Calculated properties

Task: estimate the DFT-HSE06 result for a Zn_Sb× center in SrZnSbF (space group No. 129) (32-atom simulation cell).
Answer: computed energy of the lowest unoccupied state relative to the highest occupied state 0.000 eV

Task: estimate the DFT-PBEsol result for a Bi_Te center (site 1 of 3) in Ag₂SnTe₃ (space group No. 43) (1 out of 12).
Answer: computed energy of the lowest unoccupied state relative to the highest occupied state 0.000 eV